Simulation summary

crystal & method & result \\
\hline
trigonal Te(10-10) covered by tetragonal PbClF(001) & r2SCAN+rVV10 & separation work 0.220 J/m2; shortest distance across the interface 3.38 Å; potential step due to the interface dipole 0.120 eV \\
B1 NaI(110) covered by tetragonal CuAlS$_{2}$(110) & r2SCAN+rVV10 & separation work 0.341 J/m2; shortest distance across the interface 2.71 Å; potential step due to the interface dipole 1.37 eV \\
hexagonal Ti$_{2}$GaC(0001) covered by hexagonal TaB$_{2}$(0001) & r2SCAN+rVV10 & separation work 7.55 J/m2; shortest distance across the interface 2.36 Å; ΔΦ (film relative to the substrate) 1.49 eV \\
cubic ZrRh$_{3}$(111) covered by monoclinic NbSb$_{2}$(10-1) & r2SCAN+rVV10 & separation work 2.63 J/m2; shortest distance across the interface 2.50 Å; ΔΦ (film relative to the substrate) 0.342 eV \\